compound	system	functional	Hirshfeld charge on the Pt atom [e]	Hirshfeld charge on the hydroxo ligand [e]	Hirshfeld charge on the acetylacetonato ligand [e]
gaseous Pt(OH)(acac)	name: (acetylacetonato)(hydroxo)platinum	ωB97X-D3(BJ)	0.37	-0.26	-0.10